With optB86b-vdW, we obtain for the AbA BcB AbA BcB polytype of 4-layer WS₂ (sites lettered from the bottom, anions in capitals) (remark: not checked against measurements) an interlayer distance between the facing atomic planes of layers 1 and 2 from the bottom of 3.067 Å, an interlayer distance between the facing atomic planes of layers 2 and 3 from the bottom of 3.065 Å and an interlayer distance between the facing atomic planes of layers 3 and 4 from the bottom of 3.068 Å. With rev-vdW-DF2, we obtain for SiCl₂/Rh(211) (remark: some starts fell apart, so it may be short-lived) a d(Cl_ads–Rh_surf), shortest of 2.46 Å, a d(Si_ads–Rh_surf), shortest of 2.42 Å and a Cl–Si bond distance in the adsorbate of 2.28 Å. Calculations on an isolated Si adatom on C49-phase TiSi₂(001) with mixed Si/Ti termination (ideal cut) with r2SCAN (remark: not checked against measurements; this ideal face wouldn't be stable in equilibrium) yield an effective formation energy, measured from the perfectly stoichiometric bulk crystal at 300 °C of -0.59 eV. With optB88-vdW//rev-vdW-DF2, we obtain for cyclo-[C(C(CH)(CH₃))CHCHC(CH₂)CHCH] on Ru(101̄1) (remark: the same calculation in rev-vdW-DF2 missed its lab check) a formation energy with CH₄(g) and H₂(g) as reference states of 6.60 eV. With r2SCAN-D4/SMD//B3LYP-D4 with no outer waters and a literature proton hydration energy, we obtain for the aqueous-phase deprotonation reaction [Fe(H₃SiO₄)(H₂O)₅]²⁺ → [Fe(H₃SiO₄)(OH)(H₂O)₄]⁺ + H⁺ (ligand, in any protonation state: silicate) (remark: the same calculation in ωB97M-V/SMD missed its lab check; the method's mean absolute error on like measurements is 4.0 log units) a pKa (25 °C) of -1.4. Calculations on the complex between the products MoO(NH₂)F₃ and SiF(NH₂)₃ of the gas-phase reaction of MoOF₄ with Si(NH₂)₄ (singlet; second reactant: a molecular model of an amino group; surface modeled: silicon nitride) with ωB97X-D3(BJ) yield a silicon–fluorine distance for the bond that the reaction forms of 1.62 Å and a Si-F Mayer bond order (bond formed by the reaction) of 1.04. Calculations on a neutral He atom interacting with a neutral Rb atom in vacuum (lowest electronic state found, classical scattering by the repulsive part of the potential, He striking Rb at rest, by laboratory energy) with scalar-relativistic r2SCAN (remark: not checked against measurements) yield a nuclear stopping cross section per target atom at a projectile energy of 105 eV of 15.1 eV Å², a nuclear stopping cross section per target atom at a projectile energy of 314 eV of 21.3 eV Å², a nuclear stopping cross section per target atom at a projectile energy of 1047 eV of 25.8 eV Å² and a nuclear stopping cross section per target atom at a projectile energy of 3140 eV of 26.8 eV Å². With DD-RSH-CAM, we obtain for the Cᵢ defect in α-tellurium(IV) oxide (P4₁2₁2) (remark: a lower state may be missing; the host's gap may be too wide; this method missed its lab check) a (+4/+2) defect level above the top of the valence band of 2.36 eV, a (+4/+2) defect level below the bottom of the conduction band of 2.57 eV, a (+2/0) defect level above the top of the valence band of 3.17 eV, a (+2/0) defect level below the bottom of the conduction band of 1.76 eV, an acceptor ionization energy (0/-1) of 3.54 eV and a (0/-1) defect level below the bottom of the conduction band of 1.39 eV. Calculations on HF-mediated Si–N bond cleavage in the Si(NH₂)₃-NHSi(NH₂)₃ cluster model of SiN_x in water (3 further explicit waters, etchant at 1 mol/L, associative path) with PBE0-D3(BJ)/SMD//B3LYP-D4 (remark: this method missed its lab check) yield a relative Gibbs energy of the pre-reactive complex (25 °C, separated reactants as zero) of -22.0 kJ mol⁻¹, a first transition-state free energy referenced to the reactants at infinite separation (silicon–fluorine bond formation, 25 °C) of 14.1 kJ mol⁻¹, a relative Gibbs energy of intermediate 1 (adduct, 25 °C, separated reactants = 0) of -52.5 kJ mol⁻¹, a free energy of intermediate 2 (an adduct) with respect to the isolated reactants at 25 °C of -10.6 kJ mol⁻¹, a Gibbs free energy change at 25 °C from the isolated reactants to the third transition state (transfer of hydrogen) of -1.8 kJ mol⁻¹ and a ΔG(INT3, adduct) vs. separated reactants at 25 °C of -29.1 kJ mol⁻¹. Calculations on the gas-phase reaction TeMe(nPr) → TeMe + nPr with PBE0-D3(BJ) yield a r(Te-C), leaving ligand, reactant geometry of 2.151 Å, a cumulative Wiberg-Mayer bond order of the leaving ligand to the remaining fragment of 0.97, a relaxed force constant of the dissociating bond of 205 N/m, a q_Bader(LG), reactant (LG = leaving group) of -0.19 e and a ΔE_elec for dissociation into unrelaxed fragments of 277 kJ mol⁻¹. Calculations on a C atom (in C2H6Al; bonded to 3 H and Al; one of 2 alike) of the adsorbed product of the step O-H* + AlMe3 → O-AlMe2* + CH4 on OH-terminated amorphous Ta₂O₅ (4.7 OH nm⁻²) (coverage 0.79 per nm²) with r2SCAN on r2SCAN+rVV10 geometries (remark: one small patch, and a learned potential made the glass; the surface is metastable, as it has a lower form; the product may have lower forms) yield a Bader effective charge of carbon in the ground state of -0.70 e, a C Bader charge (core-hole state, incl. hole charge) of -1.36 e, a number of electrons gained by the adsorbate on core-hole formation from Bader analysis, which overestimates the charge transfer of 0.09 and a spread of initial-state C 1s binding-energy shifts over like sites (maximum minus minimum) of 0.17 eV. With ωB97M-V//ωB97X-D3(BJ), we obtain for the gas-phase dissociative ionization e⁻ + SnCl3(OiPr) → SnCl3⁺ + OiPr + 2 e⁻ (remark: not checked against measurements) a thermochemical threshold at 0 K of 11.82 eV. Calculations on an O atom (bonded to 1 In, 2 Ga and 1 Zn; to 1 In, 1 Ga and 1 Zn without the defect; 2.45 Å from the defect) at interstitial H (charge -1; as H on metal; nearest metals Zn at 1.8 Å, In at 1.9 Å, Ga at 2.7 Å, In at 3.2 Å and Ga at 3.2 Å) in amorphous In-Ga-Zn oxide (In:Ga:Zn = 1:3:2) with r2SCAN (remark: such values missed their lab check; a learned potential made the glass; usually not the lowest form at this charge) yield a ¹⁷O C_Q of -1.52 MHz and an asymmetry parameter of the nuclear quadrupole interaction of 0.58. Calculations on a free-standing Hf₀.₅Zr₀.₅O₂ slab (parent phase: tetragonal P42/nmc, orientation: (101), cation layers: 6) (indexed on a 3.6 × 3.6 × 5.2 Å cell, Hf and Zr in alternate planes, 1×2 cell, bare) with r2SCAN+rVV10 (remark: not checked against measurements) yield a vertical distance from cation layer 1 to cation layer 2, counted from the face where the vacuum level is higher of 2.901 Å, a vertical distance from cation layer 2 to cation layer 3, counted from the face where the vacuum level is higher of 2.939 Å, a vertical distance from cation layer 3 to cation layer 4, counted from the face where the vacuum level is higher of 2.940 Å, a vertical distance from cation layer 4 to cation layer 5, counted from the face where the vacuum level is higher of 2.947 Å and a vertical distance from cation layer 5 to cation layer 6, counted from the face where the vacuum level is higher of 2.904 Å. Calculations on the reaction EtOH → OEt* + H* (by O-H scission; EtOH = ethanol) on hydroxylated monoclinic ZrO2(-111), with 4.5 bridging OH per nm² (1.33 nm² cell) with rev-vdW-DF2//r2SCAN+rVV10 (remark: not checked against measurements) yield a ΔEr for forming the adsorbed products from the non-interacting reactants of -0.86 eV. Calculations on the etch step (*Ge)2(*SiH)GeH + Br(g) → (*Ge)2(*SiH)Ge• + HBr(g) (Br• taking H) on H-terminated Si₀.₅Ge₀.₅(100)-(2×1) with one H per dimer atom (1.22 nm² cell) with RPBE//r2SCAN+rVV10 (remark: not checked against measurements; one random arrangement of the alloy) yield a desorption energy of the gas-phase product of -0.01 eV.